DFT results

Crystal, Symmetry, Case, Functional, Result
Sr2CoO3H, Immm, -, r²SCAN, electronic density of states near the Fermi level (within about 0.2 eV) 0.252 states/eV per atom; spin polarization ratio near the Fermi energy -55.37 %; G_VRH 69.50 GPa; polycrystalline Young's modulus (Hill) 168.6 GPa; maximum local spin moment 1.077 Bohr magnetons; ν_H 0.213
MoCo₇, "P-6m2, No. 187", -, HSE, total magnetic moment per atom 1.47 μB per atom
Ta2Nb3Pd, Cmmm, -, r²SCAN, ΔH_f -0.08 eV atom⁻¹
C₁₄H₁₄B₂N₂O₁₂Pt, "P-1, No. 2", at 3 GPa, r2SCAN+D3(BJ), longest C–X distance (X = first-shell neighbor) 1.574 Å; ΔV/V_0 -11.52 %
Mg₂TlAl₂, "P2/m, No. 10", -, AM05, theoretical band gap E_g 0.00 eV
Ga₈N₂AsP₃Sb₂, "C2, No. 5", -, GGA-PBEsol, onset of the high-absorption region (α ≥ 10/μm) 1.778 eV; power reflection coefficient at 589 nm 44.77 %; n(589 nm) 4.499; optical extinction coefficient at a wavelength of 589 nm 1.531; n(193 nm) 1.297; optical extinction coefficient at a wavelength of 193 nm 2.645
C₆H₅NO₃, "P2₁/m, No. 11", at 4 GPa, HSE06+D3, theoretical band gap E_g 3.49 eV
ordered GaP₀.₄As₀.₂Sb₀.₄, "I-4m2, No. 119", on the lattice of In5P2AsSb2, r²SCAN, avg. NN distance r_NN 2.668 Å; average distance from the Ga site to its 4 nearest neighbors 2.689 Å